Simulation summary

crystal, case, method, remark, quadrupole coupling C_Q of ²H [MHz], field-gradient asymmetry η
amorphous InGaZnO4 of low density (5.24 g/cm³), "H atom (neighbours Ga at 1.63 Å (which has 3 O), Zn at 1.73 Å (3 O); nearest O at 2.66 and 2.72 Å) at an O vacancy holding one H (charge +1; as H on metal; the missing O was bonded to 2 Ga and 1 Zn; nearest metals Ga at 1.7 Å, Zn at 1.8 Å, Ga at 2.8 Å, Zn at 3.4 Å and Ga at 3.7 Å)", LAK on r2SCAN geometries, "such values missed their lab check, which had only other elements; a learned potential made the glass; the structure isn't a minimum in HSE06; includes a lasting rearrangement of the glass", 0.097, 0.08